Computed values

When C3ClN in P21/m (at 4.5 GPa) is calculated with HSE06+D3, the volume is 14.4 Å³/atom.
When trigonal Hf2CoCu3Al2 in P3m1, No. 156 (uniaxial strain ε = +1.6% along [11-20]) is calculated with HSE06 hybrid DFT, the volume is 15.0 Å³/atom.
When tetragonal BaMg2Au2 in I4/mmm, No. 139 (uniaxial strain ε = +0.75% along [001]) is calculated with HSE06 hybrid DFT, the density of states within about 0.2 eV of the Fermi level is 0.370 states/eV per atom.
When orthorhombic Ti2FeIr2PdZnGa in I212121, No. 24 is calculated with DFT (PBEsol), the lattice constant a is 5.819 Å, the lattice constant b is 5.819 Å, the lattice constant c is 12.86 Å, the density is 11.86 g/cm³, the mean distance to the nearest neighbour is 2.579 Å and the shortest distance from Zn to its first shell of neighbours is 2.588 Å.